Computed values

Within DFT-r2SCAN, Bi2TeO6 (P42/mnm) is found to have a ρ of 7.98 g/cm^3, an E_compound − E_competing phases of 86 meV per atom and a cohesive energy (E_coh) of 3.83 eV/atom.
MnNi2 (I41/amd, #141) was studied in DFT-r2SCAN, where its r.m.s. velocity on the Fermi surface equals 4.81 10⁵ m/s, its Drude plasma frequency for E ∥ a equals 5.30 eV, its unscreened plasma frequency along b equals 5.30 eV and its plasma energy along the c direction equals 4.82 eV.
MnAs3 (Im-3) was studied in DFT-r2SCAN, where its volume per atom equals 20.7 Å³/atom.
Within r2SCAN+rVV10, a (110)-oriented Se3S surface (C2, #5) is found to have a surface energy γ of 0.17 J/m².
CaCuI (P-3m1, #164) was studied in DFT-r2SCAN, where its ρ equals 4.24 g/cm^3, its E_compound − E_competing phases equals 110 meV per atom, its cohesive energy (E_coh) equals 3.29 eV/atom and its N(EF) equals 0.22 per eV per atom.
Within HSEsol, Na2SrGeS4 (Fmm2) is found to have a total magnetic moment per atom of 0.00 μB per atom.
Within DFT-r2SCAN, Pb2YNbO6 (C2/c) is found to have a static permittivity εs in the screened Coulomb potential of a point charge of 91.8.
Sc2Co2Sn (P4/mbm, #127) was studied in DFT-r2SCAN (remark: the magnetic order is undecided), where its highest magnetic moment on any atom equals 1.45 μ_B, its magnetic polarization J equals 0.00 T, its unsigned degree of spin polarisation at EF equals 0.00 % and its FM stabilisation energy against the most favourable competing order equals -2 meV per magnetic atom.
Experimentally, Ba2SnS4 (P21/c) has a density of 4.24 g/cm³ (α, monoclinic, X-ray diffraction). Ba2SnS4 (P21/c, #14) was studied in r2SCAN+rVV10, where its ρ equals 4.31 g/cm^3, its E_compound − E_competing phases equals -4 meV per atom and its cohesive energy (E_coh) equals 4.57 eV/atom.
Within r2SCAN+rVV10, Ca3CdZnAs2S2 (P2/m, #10) is found to have an E_f of -1.50 eV/atom.
Ba2Sc8Ir5Cu3 (I4/mmm, #139) was studied in DFT-r2SCAN, where its E_f equals -0.70 eV/atom.
Within DFT-r2SCAN, Zr7Sn16TcO47F (Cm) is found to have a volume per atom of 12.2 Å³/atom.
A neutral Li vacancy in Li3Ag9Te2 (P21/m) was studied in DFT-r2SCAN, where its vacancy-induced change in total magnetic moment equals 0.00 μ_B.
Within DFT-r2SCAN, Ti3Au2C2 (P63mc, #186) is found to have a total magnetic moment per atom of 0.00 μB per atom.
a (111)-oriented WNiB surface (C2/m, #12) (no spin) was studied in DFT-r2SCAN, where its surface energy γ equals 3.09 J/m².
Ni6Mo2Sb2O17 (R32, #155) was studied in r2SCAN+U+rVV10, where its shear modulus equals 48 GPa and its Young modulus equals 120 GPa.
Within HSE06 without dispersion (on r2SCAN+rVV10's structures), CsNi3Ge3 (P-3m1, #164) (scheme: MBD-FI, parts: layers) is found to have an exfoliation energy per unit area from dispersion-uncorrected HSE06 of 6.4 meV/Å^2.
The (10-10) surface of Hf5Si3B (P63/mcm) was studied in DFT-r2SCAN, where its surface energy γ equals 1.93 J/m².
Ga4Al2O9 (C2/m) (carriers: electrons) was studied in HSE06 with spin-orbit coupling where it matters, over all directions, where its CBM effective mass equals 0.33 m0.
Al2BiSb (I-42d, #122) was studied in DD-RSH-CAM with spin-orbit coupling, where its theoretical DD-RSH-CAM direct–fundamental gap difference Eg,dir − Eg equals 0.00 eV.
BaLaCuThS5 (Fmmm, #69) was studied in DFT-r2SCAN, where its bulk elastic modulus equals 69 GPa.
a (20-21)-oriented LaFe3Pt2 surface (P6/mmm, #191) was studied in DFT-r2SCAN, where its work function φ equals 3.53 eV.
Within r2SCAN+U, a (001)-oriented ZnFe7Si4O16 surface (Cm, #8) is found to have an E_ads (H2O, metal/metalloid ion site) of -1.04 eV, an E_ads (NH3, metal/metalloid ion site) of -1.26 eV and an adsorption energy difference (H2O minus NH3) at a metal or metalloid cation site of 0.22 eV.
Within DFT-r2SCAN, Cu3Mg5TaN6 (C2, #5) is found to have a theoretical band gap of 1.30 eV.
Cs2La4Te5 (P-3m1, #164) was studied in r2SCAN+rVV10, where its E_f equals -1.64 eV/atom.
In the lab, BiO2 (monoclinic, C2/c) shows an optical gap of 2.0 eV (powder, UV-Vis diffuse reflectance). BiO2 (P21/c, #14) was studied in DFT-HSE06, where its theoretical Eg^dir equals 1.37 eV.
LaTeCl (Pnma, #62) was studied in r2SCAN+rVV10, where its bulk elastic modulus equals 62 GPa.
Fe15Al32 (P4/mmm, #123) was studied in DFT-r2SCAN, where its ρ equals 4.64 g/cm^3, its E_compound − E_competing phases equals 22 meV per atom, its cohesive energy (E_coh) equals 4.16 eV/atom and its N(EF) equals 0.16 per eV per atom.
Within DFT-r2SCAN, HoIrSb (P-62m, #189) is found to have a volume per atom of 20.8 Å³/atom.
a (100)-oriented Ru2RhGe3 surface (P212121, #19) was studied in DFT-r2SCAN, where its surface energy γ equals 1.44 J/m².
The (010) surface of orthorhombic SrSnO3 (Pnma) was studied in DFT-r2SCAN, where its surface energy γ equals 1.33 J/m².
Sr3SnTe4 (Cmmm, #65) was studied in a learned potential, harmonic, on a structure that the potential relaxed and DFT didn't, where its wavenumber of the lowest-lying q = 0 optical phonon computed with an ML potential (negative for an unstable mode) equals 43 cm⁻¹, its ML-potential frequency of the top Gamma-point phonon excluding the LO shift equals 152 cm⁻¹, its MLIP-predicted frequency of the softest cell-doubling mode (negative for an unstable mode) equals 35 cm⁻¹, its largest imaginary phonon frequency from a machine-learning potential (given as negative, 0 if none) equals 0 cm⁻¹, its highest phonon frequency from a machine-learned interatomic potential equals 167 cm⁻¹ and its mean phonon frequency ⟨ω⟩ (MLIP) equals 93 cm⁻¹.